Computed values

With RPBE//r2SCAN+rVV10, we obtain for the reaction Ni(C2H5)* + F* + C2H6(g) → Ni(C2H5)2* + HF(g) at a top Ni atom (originally bonded to 5 F) on (110) surface of NiF2 (surface unit cell of 1.20 nm²) (remark: not checked against measurements; electrons also move or pair) a reaction energy of ligand uptake of 2.37 eV.